HSE03 predicts that YCu4Ga8 in #12 has a density of states within about 0.4 eV of the Fermi level of 0.254 states/eV per atom.
DFT-r2SCAN predicts that As substituting for Ge (site 1 of 3) in Si8C5Ge3 in Cm (1 in 6) has a density of states within about 0.4 eV of the Fermi level of 0.123 states/eV per atom.
DFT-HSE06 gives RhPdCuAl in #216 a density of states within about 0.4 eV of the Fermi level of 0.206 states/eV per atom.
DFT-HSE06 predicts that a neutral Se monovacancy (site 3 of 3) in ordered PtSe1.5Te0.5 in #10 (24 atoms per supercell) has a density of states within about 0.4 eV of the Fermi level of 0.238 states/eV per atom.